Simulation summary

| crystal | case | functional | remark | interstitial-solute segregation energy to the RuAl fracture surface from bulk RuAl (negative for favorable segregation) [eV] |
|---|---|---|---|---|
| interstitial H at the metastable form of the coincidence interface of RuAl(110) with O-terminated α-quartz SiO2(0001) | A = 1.26 nm² per solute, coincidence lattice of 10:6 surface meshes, azimuthal rotation 0°, SiO2 strained by 1.1% and -1% | r2SCAN | not checked against measurements; an idealized interface, with no sites tried inside the SiO2; the partner has distorted; the clean interface may be only metastable; may not be fully relaxed; the host has moments that may be an artifact; the interface was relaxed in a higher electronic state; the fracture surfaces are metastable; the conductor would break within itself first; the bare oxygen-rich face may have a lower form | -1.26 |